At the r2SCAN+rVV10 level, hexagonal TaWMo2Se8 (P-6m2) (biaxial ε_∥ = +1.5%, (0001) plane) shows a N(E) within ~0.4 eV of E_F of 0.196 states/eV per atom, a strain energy of 6.290 meV/atom and a mean in-plane stress (negative in compression) of 3.229 GPa.

At the HSE06 hybrid DFT level, Cd2SeTe (P3m1) shows a computed energy band gap of 1.04 eV.

According to r2SCAN meta-GGA, V8Au (I4/mmm) (-1% uniaxial strain along [001]) has a lattice parameter along the a axis of 8.959 Å, a c of 3.060 Å, a density of 8.173 g cm⁻³, an average nearest-neighbour interatomic distance of 2.537 Å, a d_min(Au–first shell) of 2.688 Å and a longest Au–X distance (X = first-shell neighbor) of 3.060 Å.

According to HSE06 hybrid DFT, rock salt yttrium monosulphide has a N(E) within ~0.2 eV of E_F of 0.395 states/eV per atom and an avg. Fermi velocity v_F of 10.06 10⁵ m/s.

At the mBJ level, tetragonal MgAg2SnSe4 (I-42m) shows a harmonic average of the effective mass of holes over crystal directions of 0.489 m_0.

According to r2SCAN+rVV10, trigonal ZrW2Se8 (P-3m1) (remark: doubtful) has a m_e* of 0.71 m_0.

According to PET-MAD-S 1.6 (machine-learned potential), trigonal Ga6P3AsSb2 (P3m1) (remark: without LO-TO splitting) has a highest phonon wavenumber at q = 0 (without LO–TO splitting) of 375 cm^-1.

At the PET-OMat-S (machine-learned potential) level, MnIrCoPb (F-43m) (on the lattice of MnIrCoGe) shows an incompressibility of 351 GPa.